Calculated properties

crystal & space group & system & method & remark & computed band gap [eV] \\
\hline
VPt2Al4 & R-3m & +2% uniaxial strain along [1-100] & r2SCAN & not the ground state & 0.0 \\
LaPdPb2 & Cmcm, no. 63 & cell parameters taken from LaPdSn2 & vdW-DF & - & 0.0 \\
Co7Cu & Fm-3m, no. 225 & - & BEEF-vdW & - & 0.0 \\
MoFe2Pt3 & P4/mmm, no. 123 & -2.4% (001) biaxial strain, out-of-plane dimension fixed & OFR2 & - & 0.0 \\
H3PS4 & Cm, no. 8 & - & TASK & - & 3.7 \\
CdMg3S4 & Pmm2, no. 25 & - & HSE03 & - & 3.4 \\
FeCuNi3 & Imm2, no. 44 & - & HSE03 & - & 0.0 \\
C6H16CoN10O8 & P-1, no. 2 & - & r²SCAN0 & - & 6.3 \\